* PtPdSi$_2$ (P2$_1$/m), neutral platinum monovacancy, 32-atom cell: r2SCAN meta-GGA mean outward relaxation of the nearest neighbours around the defect -0.096 Å, maximum host-atom displacement Δr$_{max}$ 0.229 Å